First-principles data

Task: estimate the r2SCAN result for C2In2TaTi3 (space group P3m1).
Answer: C33 269.3 GPa, C44 102.6 GPa, Poisson's ratio (Voigt–Reuss–Hill average) 0.212, polycrystalline longitudinal sound velocity 6.080 km s⁻¹, polycrystalline shear wave velocity 3.675 km s⁻¹ and Debye temperature from elastic constants 489.5 K

Q: What does r2SCAN give for Al3AsGaP3 (space group P3m1)?
A: The C33 is 184.8 GPa, the C44 is 40.51 GPa, the Poisson's ratio (Voigt–Reuss–Hill average) is 0.257, the calculated Vickers hardness (empirical relation) is 7.549 GPa, the polycrystalline longitudinal sound velocity is 6.966 km s⁻¹ and the polycrystalline shear wave velocity is 3.986 km s⁻¹.

Task: estimate the PBEsol result for Sr2HFBr2 (space group P-4m2).
Answer: C33 47.56 GPa, C44 27.30 GPa, Poisson's ratio (Voigt–Reuss–Hill average) 0.267, polycrystalline longitudinal sound velocity 3.943 km s⁻¹, polycrystalline shear wave velocity 2.222 km s⁻¹ and Debye temperature from elastic constants 266.8 K

Task: estimate the PBEsol result for CNSi2V4 (space group P-3m1).
Answer: C33 355.1 GPa, C44 179.9 GPa, Poisson's ratio (Voigt–Reuss–Hill average) 0.276, polycrystalline longitudinal sound velocity 8.329 km s⁻¹, polycrystalline shear wave velocity 4.634 km s⁻¹ and Debye temperature from elastic constants 691.9 K

Task: estimate the PBEsol result for Hf2InO6Rb (space group P4/mmm).
Answer: C33 382.9 GPa, C44 47.61 GPa, Poisson's ratio (Voigt–Reuss–Hill average) 0.275, polycrystalline longitudinal sound velocity 5.833 km s⁻¹, polycrystalline shear wave velocity 3.249 km s⁻¹ and Debye temperature from elastic constants 438.4 K

Task: estimate the PBEsol result for Nb6Ta (space group I4/mmm).
Answer: C33 266.9 GPa, C44 20.66 GPa, Poisson's ratio (Voigt–Reuss–Hill average) 0.417, polycrystalline longitudinal sound velocity 4.787 km s⁻¹, polycrystalline shear wave velocity 1.804 km s⁻¹ and Debye temperature from elastic constants 234.6 K

Q: What does r2SCAN give for GeMg2O4 (space group I-42d)?
A: The C33 is 147.3 GPa, the C44 is 67.18 GPa and the Poisson's ratio (Voigt–Reuss–Hill average) is 0.319.

Task: estimate the r2SCAN+rVV10 result for CsInBiH (space group P3m1).
Answer: C33 24.07 GPa, C44 14.96 GPa, Poisson's ratio (Voigt–Reuss–Hill average) 0.256, polycrystalline longitudinal sound velocity 2.616 km s⁻¹, polycrystalline shear wave velocity 1.498 km s⁻¹ and Debye temperature from elastic constants 155.1 K

Task: estimate the r2SCAN result for VWMn4 (space group P-3m1).
Answer: C33 468.3 GPa, C44 80.82 GPa, Poisson's ratio (Voigt–Reuss–Hill average) 0.355, polycrystalline longitudinal sound velocity 6.322 km s⁻¹, polycrystalline shear wave velocity 2.995 km s⁻¹ and Debye temperature from elastic constants 440.2 K

Q: What does r2SCAN give for AsGaHRb (space group P63mc) (keeping the RbAlAsH lattice)?
A: The C33 is 51.58 GPa, the C44 is 22.74 GPa, the Poisson's ratio (Voigt–Reuss–Hill average) is 0.219, the polycrystalline longitudinal sound velocity is 4.055 km s⁻¹, the polycrystalline shear wave velocity is 2.434 km s⁻¹ and the Debye temperature from elastic constants is 280.8 K.

Q: What does PBEsol give for LaSeTeTl (space group R3m)?
A: The C33 is 49.68 GPa, the C44 is 25.27 GPa, the Poisson's ratio (Voigt–Reuss–Hill average) is 0.275, the polycrystalline longitudinal sound velocity is 2.963 km s⁻¹, the polycrystalline shear wave velocity is 1.651 km s⁻¹ and the Debye temperature from elastic constants is 170.1 K.

Task: estimate the HSE06 result for Li2O6SiW (space group R3).
Answer: C33 133.3 GPa, C44 19.90 GPa, Poisson's ratio (Voigt–Reuss–Hill average) 0.302, polycrystalline longitudinal sound velocity 5.572 km s⁻¹, polycrystalline shear wave velocity 2.968 km s⁻¹ and Debye temperature from elastic constants 462.7 K

Task: estimate the PBEsol result for Ti5Mo4 (space group P-3m1).
Answer: C33 260.4 GPa, C44 41.36 GPa, Poisson's ratio (Voigt–Reuss–Hill average) 0.374, polycrystalline longitudinal sound velocity 5.565 km s⁻¹, polycrystalline shear wave velocity 2.499 km s⁻¹ and Debye temperature from elastic constants 335.8 K

Q: What does r2SCAN+rVV10 give for Pt2Se5Ta2Te3 (space group P3m1)?
A: The C33 is 29.53 GPa, the C44 is 13.62 GPa and the Poisson's ratio (Voigt–Reuss–Hill average) is 0.247.

Task: estimate the HSE06 result for PdZr (space group P4/nmm) (keeping the NbPd lattice).
Answer: C33 324.3 GPa, C44 96.50 GPa and Poisson's ratio (Voigt–Reuss–Hill average) 0.364

Task: estimate the r2SCAN result for Al3ScO6 (space group R-3).
Answer: C33 318.7 GPa, C44 118.4 GPa, Poisson's ratio (Voigt–Reuss–Hill average) 0.326, polycrystalline longitudinal sound velocity 9.358 km s⁻¹, polycrystalline shear wave velocity 4.754 km s⁻¹ and Debye temperature from elastic constants 744.6 K

Q: What does HSE06 give for TaIr2Al5 (space group I4/mmm)?
A: The C33 is 276.3 GPa, the C44 is 105.7 GPa, the Poisson's ratio (Voigt–Reuss–Hill average) is 0.236, the polycrystalline longitudinal sound velocity is 5.744 km s⁻¹, the polycrystalline shear wave velocity is 3.376 km s⁻¹ and the Debye temperature from elastic constants is 453.8 K.

Q: What does HSE06 give for CdMgS2 (space group P-4m2) (keeping the MgCdSe2 lattice)?
A: The C33 is 48.77 GPa, the C44 is 27.43 GPa, the Poisson's ratio (Voigt–Reuss–Hill average) is 0.224, the polycrystalline longitudinal sound velocity is 4.428 km s⁻¹, the polycrystalline shear wave velocity is 2.641 km s⁻¹ and the Debye temperature from elastic constants is 287.9 K.

Q: What does PBEsol give for LuTe2Tl (space group P63/mmc)?
A: The C33 is 68.46 GPa, the C44 is 25.85 GPa, the Poisson's ratio (Voigt–Reuss–Hill average) is 0.257, the polycrystalline longitudinal sound velocity is 2.807 km s⁻¹, the polycrystalline shear wave velocity is 1.605 km s⁻¹ and the Debye temperature from elastic constants is 167.3 K.

Task: estimate the PBEsol result for Cd3MgSe2Te2 (space group P3m1).
Answer: C33 71.88 GPa, C44 10.76 GPa, Poisson's ratio (Voigt–Reuss–Hill average) 0.365, polycrystalline longitudinal sound velocity 3.457 km s⁻¹, polycrystalline shear wave velocity 1.594 km s⁻¹ and Debye temperature from elastic constants 170.3 K

Task: estimate the r2SCAN result for LiCu8 (space group I4/mmm).
Answer: C33 171.6 GPa, C44 77.13 GPa, Poisson's ratio (Voigt–Reuss–Hill average) 0.334, polycrystalline longitudinal sound velocity 4.944 km s⁻¹, polycrystalline shear wave velocity 2.469 km s⁻¹ and Debye temperature from elastic constants 365.6 K

Task: estimate the vdW-DF result for CaH2S2 (space group P-3m1).
Answer: C33 22.15 GPa, C44 10.15 GPa and Poisson's ratio (Voigt–Reuss–Hill average) 0.285

Task: estimate the r2SCAN result for L12-ordered Fe3Pt (remark: doubtful: this method may have relaxed the cell to another structure than the given one).
Answer: C33 250.9 GPa and C44 27.98 GPa

Task: estimate the LDA result for Ba2PtIrSb2 (space group P-6m2).
Answer: C33 79.43 GPa, C44 28.36 GPa, Poisson's ratio (Voigt–Reuss–Hill average) 0.354, polycrystalline longitudinal sound velocity 3.470 km s⁻¹, polycrystalline shear wave velocity 1.651 km s⁻¹ and Debye temperature from elastic constants 182.5 K